First-principles data

r²SCAN run on La5Sc4Sn4 (space group I4/m, no. 87) finished: magnetization = 0.19 T, spin polarization P at the Fermi energy = 15 %
r2SCAN+rVV10 run on NaI·H2O (space group Pmma) finished: conduction-band effective mass = 0.35 m_e
HSE run on Cs4K2CuSi2O8 (space group P4_2/mnm, no. 136) finished: computed bandgap = 3.66 eV
r²SCAN run on Bi2Ru2O7 (space group Fd-3m, no. 227) finished: elastic tensor component C11 = 298 GPa, elastic tensor component C12 = 134 GPa, elastic tensor component C44 = 89.9 GPa